Calculated properties

- Pb4CdS5 in I4/mmm, -1% uniaxial strain along [100]: DFT-HSE06 mean atomic volume 26 Å3/atom
- tin diselenide in Pbca: DFT (LDA) density of states within about 0.4 eV of the Fermi energy 0.328 states/eV per atom
- ZnMo2O4 in Fd-3m, +0.75% uniaxial strain along [110]: WC density of states within about 0.4 eV of the Fermi energy 0.508 states/eV per atom
- Ni2PdFeMn2 in P3m1: DFT-PBEsol E_form 0.1 eV atom⁻¹
- CuLi2NiO4 in P2/m: DFT-r2SCAN magnetic moment 0.4 μB per atom
- Mo5Al in Cmmm, -0.75% biaxial strain in the (010) plane: DFT-r2SCAN unit cell dimension a 4.395 angstrom, lattice constant b 9.474 angstrom, unit-cell edge length c 4.425 angstrom, ρ 9.135 g cm⁻³, mean NN distance 2.674 angstrom, shortest Mo–neighbor distance in the first coordination shell 2.629 angstrom
- Ga2Al3P5 in Cm, +1.5% uniaxial strain along [100]: r2SCAN0 absorption edge at α = 10 μm⁻¹ 4.617 eV, optical reflectivity at a wavelength of 589 nm 21.86 %, index of refraction n for 589 nm light 2.756, optical constant k at λ = 589 nm 0.000, index of refraction n for 193 nm light 3.306, optical constant k at λ = 193 nm 3.523
- Cu3Ti in Fm-3m: PET-OMAD-S (machine-learned potential) bulk modulus 148 GPa
- PbHfSc in P4/nmm: DFT-HSE06 density of states within about 0.2 eV of the Fermi energy 0.330 states/eV per atom
- BaCu2BiSb in Pmmn: N12 (remark: doubtful) density of states within about 0.2 eV of the Fermi energy 0.361 states/eV per atom
- LaHBrI in P-3m1: MS-B86bl hole conductivity effective mass (directional harmonic mean) 1.922 m_e
- SnHfTeS3, sheet: TASK (remark: doubtful) work function Φ 5.5 eV
- Au2Pd in C2/m: DFT-r2SCAN shortest Pd–neighbor distance in the first coordination shell 2.830 angstrom, first-shell Pd bond distance (max.) 2.900 angstrom
- GaMoHf4 in P4/mcc: MACE-MPA-0 (machine-learned potential) mean atomic volume 20 Å3/atom
- HgGa4As4Se in R3m, +2.4% uniaxial strain along [1-100]: PET-MAD-S 1.6+D3(BJ) (machine-learned potential) total energy per atom referenced to zero strain 3.657 meV/atom, stress along the uniaxial loading direction (positive for tension) 2.098 GPa
- C10H10Br2N2Pd in C2/m: rVV10 (remark: doubtful) hole conductivity effective mass (directional harmonic mean) 4.084 m_e
- Ni2WTiSi4 in P2/m: DFT-r2SCAN mean atomic volume 13 Å3/atom
- MnCaBaO4 in I4mm, +1.5% uniaxial strain along [001]: DFT-r2SCAN magnetic moment 0.0 μB per atom
- ZnGe2O5 in C2/c: DFT-HSE06 calculated band gap 3.9 eV
- Mn5NiRh4 in P3m1: DFT-r2SCAN calculated band gap 0.0 eV
- CoPt2Pd in P4/mmm: PBEsol+DMFT maximum long-time d-shell magnetic moment in the paramagnetic phase 1.327 Bohr magnetons, max. d-shell μ_inst 1.807 Bohr magnetons, quasiparticle mass renormalisation 2.256
- MnNbAs in P-62m: HISS (remark: not the ground state) magnetic moment 1.3 μB per atom
- Mn5Al2C3 in R-3m: DFT-r2SCAN magnetic moment 1.2 μB per atom
- Mn3MgSeTe3 in Amm2: DFT-PBEsol (remark: not the ground state) largest local spin magnetic moment μ_spin 4.242 Bohr magnetons
- PbMn4Sc4Si3 in I4mm, spins ferromagnetic: DFT-r2SCAN magnetic moment 0.8 μB per atom
- GaAlSe2 in I4/mcm: DFT-PBEsol E_form -0.6 eV atom⁻¹
- Au3Y2Si in Pmm2, +0.5% biaxial strain in the (100) plane: DFT-r2SCAN unit cell dimension a 3.571 angstrom, lattice constant b 4.405 angstrom, unit-cell edge length c 8.032 angstrom, ρ 10.47 g cm⁻³, mean NN distance 2.727 angstrom, shortest Au–neighbor distance in the first coordination shell 2.487 angstrom
- Ga2Ru3B2 in Cmmm: r2SCAN+SOC E_form -0.2 eV atom⁻¹
- scandium disilicide in Cmcm: DFT-PBEsol density of states within about 0.2 eV of the Fermi energy 0.369 states/eV per atom
- Mn13Co2 in C2/m: DFT-PBEsol (remark: doubtful) mean atomic volume 10 Å3/atom
- Rh4Zr4SbAs3 in P-43m: DFT-HSE06 calculated band gap 1.6 eV
- iron telluride in Fm-3m: TASK (remark: not the ground state) magnetic moment 1.8 μB per atom